Computed values

Q: What does r2SCAN+D3(BJ) give for ZrHf₂SSe₅ [Cm, monoclinic]?
A: The mean interatomic distance between hafnium and its 6 nearest neighbouring atoms is 2.646 angstrom.

Task: estimate the r2SCAN meta-GGA result for HfTi2Te3H6 [Cm].
Answer: mean interatomic distance between hafnium and its 6 nearest neighbouring atoms 2.100 angstrom and mean interatomic distance between titanium and its 6 nearest neighbouring atoms 2.071 angstrom